InCu₄Lu in F-43m; DFT (r2SCAN); formation energy per atom: -0.3 eV per atom
YNiB2 in Amm2, +1.5% uniaxial strain along [100]; SCAN+rVV10; mean atomic volume: 14 Å³/atom
RbCdPBr3Cl3 in P1; hybrid DFT (HSE06) (remark: doubtful: it includes the strain energy of another functional's geometry); formation energy per atom: -1.0 eV per atom
TiN₂O₆F₂ in P-3; HISS; computed minimum direct energy gap: 5.237 eV
PtKO₆I in P312, biaxially strained by +1.5% in the (11-20) plane; r²SCAN0; computed minimum direct energy gap: 4.870 eV
Ca2SrSn2O7 in I4/mmm; MACE-MPA-0 (machine-learned potential) (remark: without LO-TO splitting); highest Γ-point phonon frequency: 696 cm^-1
CuAcOTe in P4/nmm; DFT (PBEsol) (remark: without LO-TO splitting); highest Γ-point phonon frequency: 396 cm^-1
InAl₃NP₂As in Pm; DFT (LDA); mixing enthalpy with respect to Pm Al₄NP₂As and Pm In₄NP₂As: 23.48 meV/atom